DFT results

When IrCu (I4₁/amd, no. 141) is calculated with r2SCAN, the elastic Debye temperature is 335.9 K. When Ga₂AlAs₃ (Cm, no. 8) is calculated with PET-OMat-S+D3(BJ) (machine-learned potential), the elastic Debye temperature is 338.6 K. When TaCrPt6 (P-6m2) is calculated with PBEsol, the elastic Debye temperature is 302.3 K. We ran PBEsol on MoIrAu (P21/m) (on the lattice of MoIrNi) and found that its elastic Debye temperature is 430.6 K. When CsZnP (P6̄m2, no. 187) is calculated with PBEsol, the elastic Debye temperature is 254.8 K. When AlGaS₂Se (Cm, no. 8) is calculated with PBEsol, the elastic Debye temperature is 284.3 K. When NbV₅ (Cmmm, no. 65) is calculated with PBEsol, the elastic Debye temperature is 313.5 K. We ran PBEsol on NaSbTe₂ (R3m, no. 160) and found that its elastic Debye temperature is 171.8 K. We ran r2SCAN on MnZnF₄ (P1̄, no. 2) (remark: not the ground state) and found that its elastic Debye temperature is 374.4 K. We ran r2SCAN on NiSe (Cmcm) and found that its elastic Debye temperature is 238.7 K. We ran HSE06 on CaCu₂In (R3̄m, no. 166) and found that its elastic Debye temperature is 259.8 K. We ran PBEsol on AlCu₁₁ (C2/m, no. 12) and found that its elastic Debye temperature is 383.2 K. We ran PBEsol on Ca₃STe₂ (P3̄m1, no. 164) and found that its elastic Debye temperature is 293.1 K. We ran MACE-MPA-0 (machine-learned potential) on Al₅N₃As₂ (Cm, no. 8) and found that its elastic Debye temperature is 528.1 K. We ran PBEsol on Cd2MgSbBi (Cmc21) and found that its elastic Debye temperature is 108.1 K. When BiNbO4 (I41/amd) is calculated with r2SCAN, the elastic Debye temperature is 313.2 K. We ran r2SCAN on VGe2 (Pnma) and found that its elastic Debye temperature is 481.0 K. When Cs2CrF5 (P4/mmm) is calculated with PET-OMat-S (machine-learned potential), the elastic Debye temperature is 209.4 K. We ran PET-MAD-S 1.6 (machine-learned potential) on TaW₇ (C2/m, no. 12) and found that its elastic Debye temperature is 328.0 K. When Pt₃Cu₃Al₂ (Pmmm, no. 47) is calculated with PBEsol, the elastic Debye temperature is 357.5 K. When ordered Mg₀.₅Cd₀.₅Te (Amm2, no. 38) is calculated with HSE06, the elastic Debye temperature is 147.8 K. We ran r2SCAN on CaYPt2Ga (Imm2) and found that its elastic Debye temperature is 244.8 K. We ran r2SCAN on ScPtAu₇ (Imm2, no. 44) and found that its elastic Debye temperature is 132.4 K. When InAl₄P₄Sb (Imm2, no. 44) is calculated with SevenNet-l3i5 (machine-learned potential), the elastic Debye temperature is 363.7 K.